DFT results

[WC] CdAs2 (I4_122), +1% biaxial strain in the (110) plane: strain energy Es = 1.653 meV atom⁻¹, ⟨σ∥⟩ (tension positive) = 1.007 GPa